Computed values

1. Ru(0001) with no preadsorbed species, band of the antisymmetric Ru-N stretch of NH2 bonded to two Ru (one mode per cell) at the reacting site before the step NH2* → NH* + H* (earlier: NH2 is adsorbed alone), 1.0 nm² cell: GGA-PBEsol average interatomic distance in the bonds that stretch 2.091 Å
2. (0001)-oriented β-Si$_{3}$N$_{4}$ with 6.0 NH$_{2}$ and 6.0 NH surface species per nm², band of the antisymmetric N-H stretch of NH2 bonded to Si (one mode per cell) at the reacting site before the step N-H* + N-HfCl3* → (N)2HfCl2* + HCl (earlier: HfCl4 binds at N-H and loses Cl as HCl), 1.5 nm² cell: GGA-PBEsol average interatomic distance in the bonds that stretch 1.019 Å
3. α-cristobalite SiO$_{2}$(101) surface with 4.9 single silanol groups per nm², band of the antisymmetric Si-O stretch of O bonded to two Si (one mode per cell) at the reacting site before the step O-SiMe3* + SiH2(NEt2)2 → O-SiH2(NEt2)* + SiMe3(NEt2) (earlier: SiMe3(NMe2) binds at O-H and loses NMe2 as HNMe2), 1.6 nm² cell: rev-vdW-DF2 average interatomic distance in the bonds that stretch 1.640 Å
4. hydroxylated m-HfO$_{2}$($\bar{1}$11) (2.3 terminal OH and 2.3 μ-OH per nm²), band of the symmetric Mo-O stretch of O bonded to Hf and Mo (one mode per cell) at the reacting site after the step O-H* + MoO2Cl2 → O-MoO2Cl* + HCl, 1.3 nm² cell: r²SCAN+rVV10 (remark: the product may have lower forms) average interatomic distance in the bonds that stretch 1.762 Å, longitudinal interatomic force constant (Cartesian IFC) of the bond 33.3 eV/Å²
5. hydroxylated ($\bar{1}$11)-oriented monoclinic ZrO$_{2}$ surface with 4.5 × 10¹⁴ bridging OH/cm², band of the Hf-O stretch of O bonded to Hf and Zr (one mode per cell) at the reacting site after the step O-HfCl3* + H2O → O-HfCl2(OH)* + HCl (earlier: HfCl4 binds at O-H and loses Cl as HCl), 1.3 nm² cell: GGA-PBEsol (remark: the product may have lower forms) average interatomic distance in the bonds that stretch 1.919 Å
6. hydroxylated α-Al$_{2}$O$_{3}$(0001) surface with 15.3 bridging OH groups per nm², band of the Al-O stretch of OH bonded to two Al and Mo (mixed with the Al-O stretch of O bonded to two Al and Mo; one mode per cell) at the reacting site after the step O-H* + O-MoF5* → (O)2MoF4* + HF (earlier: MoF6 binds at O-H and loses F as HF), 1.4 nm² cell: GGA-PBEsol (remark: the product may have lower forms) average interatomic distance in the bonds that stretch 1.844 Å
7. clean (2 × 1) Si(001) surface, band of the Ge-O stretch of OH bonded to Ge (one mode per cell) at the reacting site after the step H2O(g) → OH* + H* (at neighbouring atoms of two dimers in one row (bare Ge and bare Ge)), 2.4 nm² cell: GGA-PBEsol (remark: the product may have lower forms) average interatomic distance in the bonds that stretch 1.809 Å
8. Ge(100)-(2×1), with one SH and one H on each dimer, and every SH on the same side of the row, band of the Hf-S stretch of S bonded to Ge and Hf (mixed with the Ge-S stretch of S bonded to Ge and Hf; one mode per cell) at the reacting site after the step S-H* + HfCl4 → S-HfCl3* + HCl, 1.3 nm² cell: GGA-PBEsol (remark: the product may have lower forms) average interatomic distance in the bonds that stretch 2.410 Å
9. Ir(111) with no preadsorbed species, band of the antisymmetric C-H stretch of CH3 bonded to C (4 modes per cell) at the reacting site after the step ZnEt2 → ZnEt* + Et*, 1.0 nm² cell: GGA-PBEsol (remark: the product may have lower forms) average interatomic distance in the bonds that stretch 1.108 Å
10. Mo(110) with no preadsorbed species, band of the C-H stretch of CH3 bonded to two Mo and Pt (the 2nd highest in wavenumber of 3 such; one mode per cell) at the reacting site after the step Pt(MeCp)Me3 → Pt(MeCp)Me2* + Me*, 1.1 nm² cell: GGA-PBEsol (remark: other bonds also changed, which the equation doesn't show; the product may have lower forms) average interatomic distance in the bonds that stretch 1.129 Å
11. amorphous InGaZnO4 with 6.9 OH per nm², band of the O-H stretch of hydrogen-bonded OH bonded to Ga and In (one mode per cell) at the reacting site after the step O-H* + HfCl4 → O-HfCl3* + HCl, 1.2 nm² cell: rev-vdW-DF2 (remark: one small patch, and a learned potential made the glass; the product may have lower forms) average interatomic distance in the bonds that stretch 1.003 Å
12. Si$_{0.5}$Ge$_{0.5}$(100) with OH on the Si atom and H on the Ge atom of every dimer, alternating sides along the row, band of the symmetric C-H stretch of CH3 bonded to N (6 modes per cell) at the reacting site after the step O-H* + Hf(NMe2)4 → O-Hf(NMe2)3* + HNMe2, 1.2 nm² cell: rev-vdW-DF2 (remark: one random arrangement of the alloy; the product may have lower forms) average interatomic distance in the bonds that stretch 1.111 Å